Computed values

vdW-DF3-opt2 gives the point defect Sb_Se in CuAlSeTe (#24) (1/8 substitution) (remark: doubtful: it includes the strain energy of another functional's geometry) an energy of substitution of 1.7 eV.
Experiment gives undoped Cd4GeSe6 (Cc) a band gap of 1.77 eV (single crystal, direct, photocurrent quantum yield spectra). DFT-PBEsol gives Ga substituting for Cd (site 2 of 4) in Cd4GeSe6 (Cc) (1 in 16) a calculated largest spacing between adjacent energy levels near the Fermi level of 0.485 eV and a calculated energy gap between occupied and unoccupied states of 0.000 eV.
DFT-PBEsol gives a TbTlSe2(11-20) slab (#166) (6.2 Å thin film) an average nearest-neighbour interatomic distance of 2.862 Å, a slab thickness between the outermost nuclei of 4.224 Å and a minimum interatomic distance of 2.726 Å.
HISS gives a neutral Mn vacancy in MnNi2Al4 (R-3m) (28-atom cell) an electronic DOS in a window of about ±0.4 eV centered on the Fermi energy of 0.225 states/eV per atom, a DOS spin polarization near EF of 16.00 %, a net spin magnetization integrated over the cell of 9.904 Bohr magnetons and a maximum atom-resolved spin moment of 3.889 Bohr magnetons.